Calculated properties

Crystal  Symmetry  System  Method  Remark  Result
the aqueous cleavage of the Si-N bond of Si(OH)3-N(SiH3)2 (a cluster model of silicon nitride) by NH2O⁻  -  3 further explicit waters, etchant at 1 mol/L, associative path  ωB97M-V/C-PCM//B3LYP-D4  this method missed its lab check  Gibbs energy of the reactant complex relative to the separated reactants (25 °C) -39.7 kJ/mol; Gibbs energy of the first transition state relative to the separated reactants (Si-O forms, 25 °C) 10.5 kJ/mol; Gibbs energy of the intermediate relative to the separated reactants (adduct, 25 °C) -12.1 kJ/mol; Gibbs energy of the second transition state relative to the separated reactants (Si-N breaks, 25 °C) 35.1 kJ/mol; Gibbs energy of the product complex relative to the separated reactants (25 °C) -44.0 kJ/mol
gas-phase reaction W(C6H6)2 → W(cyclo[CCHCHCHCHCH])(C6H6) + H  -  -  ωB97M-V//PBE0-D3(BJ) in PySCF  not checked against measurements  reaction enthalpy at 298 K 400.8 kJ/mol
a single W adatom on W(110) with Pd in a quarter of its top layer  -  -  PBEsol  not checked against measurements; the added element's arrangement is assumed  hopping diffusion barrier in the easiest direction 1.447 eV; barrier for exchange with a surface atom 0.960 eV
InGaZnO4 in the amorphous state  -  O atom (bonded to 1 In, 2 Ga and 1 Zn; 3.63 Å from the defect) at interstitial H (charge -1; as a hydroxyl; nearest metals Ga at 2.5 Å, Ga at 2.7 Å, In at 2.8 Å, Ga at 3.2 Å and Zn at 3.2 Å)  r²SCAN  not checked against measurements; a learned potential made the glass; it may ionize in a larger cell; metals trap two of the electrons, and in HSE06 such forms are almost never as stable as charge +1; includes a lasting rearrangement of the glass; without the cell's charged background, about 0.2 eV higher per unit of positive charge; with the core hole its sign may differ  initial-state O 1s binding-energy shift (relative to its element's mean in the defect-free film) 0.59 eV; initial-state O 1s binding-energy shift (relative to the same atom without the defect) -0.17 eV
ionization of [W(OH)2(H2O)4]²⁺ in water to H⁺ and the conjugate base [W(OH)3(H2O)3]⁺  -  -  r2SCAN-D4/SMD//B3LYP-D4 with 12 explicit outer waters  the same calculation in ωB97M-V/SMD missed its lab check; the method's mean absolute error on like measurements is 2.6 log units  pKa at 25 °C 1.7
zinc-blende indium monoarsenide  F-43m  Fe_In, neutral, 5 unpaired electrons  r2SCAN + T-matrix  not checked against measurements; leaves out scattering by the defect's spin or reorientation; the host's gap nearly or wholly closes in this functional  resonant phonon-scattering frequency 2.4 THz
antipolar Pbca-Hf0.5Zr0.5O2 with 18.8% of the host cations replaced by dysprosium and 4.69% of the oxygen sites left vacant to compensate  -  stress-free, one quasi-random Hf13Zr13Dy6O61 cell  HSE06 on r2SCAN+rVV10 geometries  not checked against measurements; the polar phase is strongly distorted; a more distorted form of the stress-free polar phase is lower; the antipolar phase is strongly distorted; a more distorted form of the stress-free antipolar phase is lower  energy relative to the polar Pca21 phase -22.1 meV per formula unit
bare TiN(100)  -  C atom (bonded to 3 H and N; one of 8 alike) of intact adsorbed Hf(NMe2)4, coverage 0.86 per nm²  r2SCAN on r2SCAN+rVV10 geometries  -  Bader charge of C (ground state) 0.40 e; range of the initial-state C 1s shifts over the like atoms (highest less lowest) 0.47 eV